According to r²SCAN+rVV10, Ti₃TaSe₈ (R3̄m) has a heat of formation of -1.21 eV/atom.

At the r2SCAN meta-GGA level, Sr₈Ga₃ (P1̄) shows a heat of formation of -0.25 eV/atom.

At the r2SCAN meta-GGA level, Zr₃FeCo₈ (R3m) shows a heat of formation of -0.18 eV/atom.

According to r2SCAN meta-GGA, MgIrSi (Pnma) has a heat of formation of -0.76 eV/atom.

According to r²SCAN+rVV10, TlAgCuBr₃ (P2₁/m) has a heat of formation of -0.56 eV/atom.

According to r²SCAN+U, CsFeGaF₆ (C2) has a heat of formation of -2.86 eV/atom.

According to r²SCAN+U+rVV10, RbKCoBr4 (P21/m) has a heat of formation of -1.45 eV/atom.

At the r2SCAN meta-GGA level, Hf2CoRu5B2 (P4/mbm) shows a heat of formation of -0.56 eV/atom.